harmonic transition-state theory on r2SCAN+rVV10//rev-vdW-DF2 run on PH3* → PH2* + H* on Ru(0001) (remark: the same calculation in rev-vdW-DF2 missed its lab check on barriers; the saddle is mainly another motion than the bond's breaking) finished: log10 of the forward rate constant in s⁻¹ (200 °C) = 11.5, log10 of the forward rate constant in s⁻¹ (300 °C) = 11.6, log10 of the forward rate constant in s⁻¹ (400 °C) = 11.6, log10 of the backward rate constant in s⁻¹ (300 °C, per site at unit coverages) = -0.7, log10 of the reaction probability per collision from the gas (300 °C) = 0.0